Computed values

Q: What does DFT (r2SCAN) give for T-YTaO4?
A: The net magnetic moment μ is 0.0 Bohr magnetons per atom.

Q: What does DFT (r2SCAN) give for MgAl2O4 [P2/c, no. 13]?
A: The theoretical bandgap is 6.5 eV.

Q: What does r2SCAN+rVV10 give for RbZn4AsP2 [P4/mmm, no. 123]?
A: The ΔHf is -0.4 eV/atom.

Q: What does r2SCAN+U give for LiCoPO4 [Cmcm]?
A: The theoretical gravimetric energy density (Li-ion cathode) is 721 Wh/kg.

Task: estimate the r2SCAN+rVV10 result for PtI3Cl [I-4, no. 82].
Answer: mass density 6.25 g/cm3, decomposition energy ΔEd (compound minus competing phases) 139 meV per atom and E_coh per atom 2.53 eV/atom

Task: estimate the hybrid DFT (HSE06) result for Ca6PtI10 [P-1, no. 2].
Answer: theoretical bandgap 3.1 eV

Task: estimate the DFT-PBEsol result for Mg2Ni5In3 [R-3m, no. 166].
Answer: net magnetic moment μ 0.0 Bohr magnetons per atom

Q: What does DFT (r2SCAN) give for NaMn2AsO [P4mm, no. 99]?
A: The ΔHf is -1.0 eV/atom.